Calculations on an O atom (neighbours Ga at 1.87 Å (which has 4 O), Zn at 1.97 Å (4 O), In at 2.07 Å (4 O); 3.95 Å from the defect) at an O vacancy holding two H (charge +1; as H2; the missing O was bonded to 1 In, 1 Ga and 1 Zn; nearest metals In at 2.1 Å, Zn at 2.4 Å, Zn at 2.9 Å, Ga at 3.0 Å and Ga at 3.2 Å) in amorphous InGaZnO₄ cooled from the melt at 3 K/ps with LAK on r2SCAN geometries (remark: not checked against measurements; a learned potential made the glass; it may ionize in a larger cell; this form is never the stable one in HSE06) yield an isotropic hyperfine interaction constant of the ¹⁷O nucleus of -57.2 MHz, a smallest-magnitude ¹⁷O A-tensor principal component of -46.0 MHz, a principal ¹⁷O hyperfine coupling constant of intermediate magnitude of -46.4 MHz and a largest-magnitude principal value of the ¹⁷O hyperfine tensor of -79.2 MHz.
With harmonic transition-state theory on RPBE//rev-vdW-DF2, we obtain for the loss of one Cl atom from adsorbed MoOCl₂ to the Mo(110) surface, leaving MoOCl* and Cl* a log10 of the forward rate constant in s⁻¹ at 200 °C of 12.5, a log10 of the forward rate constant in s⁻¹ at 300 °C of 12.5, a log10 of the forward rate constant in s⁻¹ at 400 °C of 12.5 and a log₁₀(k_−1/s⁻¹), reverse step, per site with θ = 1 for each reacting adsorbate, T = 300 °C of 7.3.